HfTaGe2 (P4/mmm)
functional: LDA
remark: without LO-TO splitting
highest optical phonon frequency at Γ: 264 1/cm

ZrTi3Si4 (Pm)
functional: r²SCAN+rVV10
D(E) averaged from about 0.2 eV below to about 0.2 eV above E_F: 0.277 states/eV per atom

TaNb2SbO10 (Pm)
functional: MACE-MPA-0 (machine-learned potential)
bulk elastic modulus: 161 GPa

Ag3In3Sn2 (Pmm2), at 4 GPa
functional: r2SCAN
cell length a: 4.442 Å
unit-cell parameter b: 6.065 Å
cell parameter along the c axis: 6.498 Å
ρ: 8.589 g cm⁻³
mean NN distance: 2.881 Å
minimum first-shell distance around Ag: 2.786 Å

WC-type NbN (P-6m2), +2.25% biaxial strain in the (0001) plane, other dimensions held
functional: LDA
lowest optical phonon frequency at Γ (imaginary shown as negative): 506.0 1/cm

Zr2CN (R-3m), -0.5% biaxial strain in the (0001) plane
functional: PBEsol
perpendicular strain ε_⊥ along the (0001) normal: 0.318 %

wurtzite AlN, +1.2% shear strain between [0001] and [11-20]
functional: GLLB-SC
reciprocal of the direction-averaged inverse hole effective mass: 0.762 m0

Eu2Mn5Al12 (R-3m)
functional: PBE+U
max. atomic spin moment m_s: 6.700 μ_B